First-principles data

3R-tantalum carbosulfide was studied in hybrid DFT (HSE06), where its calculated energy gap equals 0.00 eV.